Simulation summary

tetragonal ordered Cd<sub>0.5</sub>Hg<sub>0.5</sub>S (P4/nmm), 2 + 2 superlattice
functional: r²SCAN
density of states within about 0.4 eV of the Fermi energy: 0.266 states/eV per atom

NdYGa4Sb2 (P4/mmm), 1 + 1 superlattice
functional: HSE06
density of states within about 0.4 eV of the Fermi energy: 0.304 states/eV per atom
spin polarization around the Fermi energy: 1.50 %
max. atomic spin moment m<sub>s</sub>: 2.852 μ_B

tetragonal Fe<sub>2</sub>Pd<sub>4</sub>CuAg (P4/mmm), 1 + 1 superlattice
functional: r²SCAN
density of states within about 0.4 eV of the Fermi energy: 0.569 states/eV per atom
spin polarization around the Fermi energy: -57.03 %
max. atomic spin moment m<sub>s</sub>: 3.445 μ_B

orthorhombic Co<sub>2</sub>NiCuAl<sub>2</sub>In<sub>2</sub> (Pmm2), 1 + 1 superlattice
functional: AM05
density of states within about 0.4 eV of the Fermi energy: 0.536 states/eV per atom
spin polarization around the Fermi energy: -1.98 %
max. atomic spin moment m<sub>s</sub>: 0.180 μ_B

InSn (P4/nmm), 2 + 2 superlattice
functional: GGA-PBEsol
density of states within about 0.4 eV of the Fermi energy: 0.487 states/eV per atom

cubic MgNbCo<sub>2</sub> (Fm-3m)
functional: mBEEF
density of states within about 0.4 eV of the Fermi energy: 0.527 states/eV per atom
spin polarization around the Fermi energy: 37.56 %
max. atomic spin moment m<sub>s</sub>: 0.908 μ_B

orthorhombic LaPtGe<sub>2</sub> (Cmcm)
functional: GGA-PBEsol
density of states within about 0.4 eV of the Fermi energy: 0.377 states/eV per atom

CsCl-type VFe
functional: GGA-PBEsol
density of states within about 0.4 eV of the Fermi energy: 1.329 states/eV per atom
spin polarization around the Fermi energy: 45.60 %
max. atomic spin moment m<sub>s</sub>: 0.903 μ_B
lab value: ordered moment = 0.91 μB (for Fe, ordered alloy, average Fe moment)